Calculated properties

crystal & symmetry & theory & result \\
\hline
PdSrSi & P213, no. 198 & r2SCAN & bulk modulus B 75 GPa \\
SiAs4Te8 & F-43m & r2SCAN+rVV10 & formation energy per atom 0.01 eV per atom \\